Simulation summary

r2SCAN run on trigonal nickel germanide (NiGe4) [P3121] finished: DOS near EF (about ±0.4 eV) = 0.363 states/eV per atom
GFN1-xTB (tight binding) run on trigonal NbW3S7Se [P3m1], -1.5% isotropic strain within the (0001) plane finished: DOS near EF (about ±0.4 eV) = 0.330 states/eV per atom